HSE06 hybrid DFT gives a N dopant on an O site in B1 magnesium monoxide (charge +2, spin 1/2, about C2v symmetry, nucleus: O with 6 Mg at 2.10 to 2.16 Å, 2.72 Å from the atom with the most spin, mean of 4 alike) (remark: this charge is never the stable one; the sign means little, as η is near 1) a ¹⁷O quadrupole coupling constant of 0.82 MHz and a η_EFG of 0.92.

r2SCAN+rVV10//rev-vdW-DF2 predicts that AlH₂(CH₃)/γ-TiAl(110) (Al-terminated) (remark: the same calculation in rev-vdW-DF2 missed its lab check; the slab's lower magnetic state isn't used) has a surface binding energy of the adsorbate, E_b (negative if bound) of -2.29 eV and a formation energy w.r.t. Al(s) + CH₄(g) + H₂(g) of -0.54 eV.

optB88-vdW//rev-vdW-DF2 gives the reaction TaI2* + H* → TaI* + HI* on Si-terminated TaSi2(10-12) (remark: this method puts whole depositions too far uphill; the surface itself rearranges) a reaction energy at infinite separation of the adsorbed species of 1.53 eV.

HISS predicts that a vanadium dopant on a Si site in 4H-carborundum (Si(k) site, total magnetization 1 μ_B (q = 0) and 2 μ_B (q = -1)) (remark: this method missed its lab check) has a (0/-) charge transition level above the VBM of 1.98 eV and a (0/-) charge transition level below the CBM of 1.70 eV.

r2SCAN+rVV10 gives RuO4 adsorbed on a free monolayer of MoS2, with one top S in 16 missing (coverage 0.72 per nm², intact) (remark: at best metastable, as a reacted form is lower in r2SCAN+rVV10) a surface distortion energy of 0.00 eV, an adsorbate distortion energy of 0.01 eV, an interaction energy of the strained adsorbate and surface in the distortion/interaction analysis of -0.46 eV, a non-local van der Waals contribution to the adsorption energy of -0.28 eV, a change in zero-point energy upon adsorption of 0.00 eV and a highest normal-mode wavenumber of the adsorbate in the harmonic approximation of 977 cm^-1.

r2SCAN-D4//ωB97X-D3(BJ) gives gaseous SiMeCl2 (name: dichloro(methyl)silicon) (remark: this method's mean absolute error is over its lab check's limit) an AEA of 1.97 eV.

r2SCAN meta-GGA predicts that an O atom (bonded to 2 In and 2 Ga; 3.35 Å from the defect) at interstitial H (charge -1; as a hydroxyl; nearest metals Ga at 2.5 Å, Ga at 2.5 Å, Ga at 2.7 Å, Ga at 3.0 Å and Ga at 3.1 Å) in amorphous indium gallium oxide with an atomic In:Ga ratio of 1:5 (remark: not checked against measurements; a learned potential made the glass; metals trap two of the electrons, and in HSE06 such forms are almost never as stable as charge +1; includes a lasting rearrangement of the glass; without the cell's charged background, about 0.2 eV higher per unit of positive charge; with the core hole its sign may differ) has an O 1s BE shift (initial state only) vs. mean O BE of the defect-free film of 0.29 eV and an initial-state ΔBE(O 1s) vs. the same atom without the defect of 0.31 eV.

PW6B95-D3(BJ)//ωB97X-D3(BJ) predicts that the exchange reaction SiHCl₃(g) + Al(CH₃)₃(g) → SiHCl₂CH₃(g) + Al(CH₃)₂Cl(g) (remark: not checked against measurements) has a 298 K activation enthalpy for the singlet channel measured from the separated-reactant asymptote of 51.6 kJ/mol.